Computed values

According to r²SCAN+rVV10, the reaction Hf(hfac)* + 3 F* → Hf vacancy + HfF3(hfac)(g) at a top Hf atom (originally bonded to 6 F; already out on the surface, 6.3 Å from its lattice site) on fluorinated (-111) surface of monoclinic HfO2 with 18.3 F atoms per nm² (rebuilt surface geometry, in-plane cell area 1.31 nm²) (remark: not checked against measurements; the surface has many rebuilt forms, and lower ones may exist; the surface is metastable, as it has a lower form) has an etch product desorption energy of 2.98 eV.
At the r²SCAN+rVV10 level, the reaction Sr(en)* + 2 F* → Sr vacancy + SrF2(en)(g) (en = ethylenediamine) at a top Sr atom (originally bonded to 7 F) on SrF2 surface with (111) orientation (1.29 nm² slab cell) (remark: not checked against measurements) shows an etch product desorption energy of 6.27 eV.
At the r²SCAN+rVV10 level, the reaction Al(SCH3)2* + F* → Al vacancy + AlF(SCH3)2(g) at a top Al atom (originally bonded to 3 F and 3 O) on fluorinated (0001)-oriented alpha-phase Al2O3, fluorine areal density 10.2×10¹⁴ cm⁻² (rebuilt surface geometry, in-plane cell area 1.37 nm²) (remark: not checked against measurements; the surface has many rebuilt forms, and lower ones may exist) shows an etch product desorption energy of 5.69 eV.